Simulation summary

Experiment gives AlSb (F-43m) a formation enthalpy of -50.4 kJ/mol, or -0.261 eV/atom (298 K). Calculations on AlSb (F-43m) with r2SCAN yield a formation energy of -0.26 eV/atom.

Calculations on LaYTa$_{2}$O$_{8}$ (P2, no. 3) with PBEsol yield a calculated widest gap near the Fermi level of 3.831 eV and a calculated gap between filled and empty levels of 3.831 eV.

With HSE06@PBE, we obtain for the (11-20) surface of MgZnTe2 (R3m) (4.4 Å film) a calculated band gap of 3.39 eV.

With LDA, we obtain for Fe substituting for Ga (next to 1 As and 3 Sb) in InGa2SbAs2 (P3m1) (1 in 8) a lattice constant a of 4.142 Å, a lattice constant c of 10.25 Å, a mean distance from the doped site to its 4 nearest neighbours of 2.381 Å and a change in volume per atom of -1.752 %.

Calculations on an ultrathin sheet of Sb$_{2}$S$_{3}$ (antimony trisulfide) (R$\bar{3}$m, no. 166) (2-layer) with PBE+D3(BJ) yield an ionization energy of 5.59 eV.

Calculations on a (11$\bar{2}$0)-oriented ferroelectric lithium niobate surface (R3c, no. 161) (t$_{film}$ = 5.1 Å) with PBE yield an ionization energy of 6.17 eV.

With PBE, we obtain for a neutral S vacancy in galena (PbS) (Fm-3m) (32-atom cell, S-rich) (remark: doubtful: it includes the strain energy of another functional's geometry) a formation energy of 1.81 eV.

Calculations on a (110)-oriented ZrAlC$_{2}$ surface (P4/mmm, no. 123) (t$_{film}$ = 11.4 Å) with PBEsol yield a density of states within about 0.2 eV of the Fermi level of 0.616 states/eV per atom.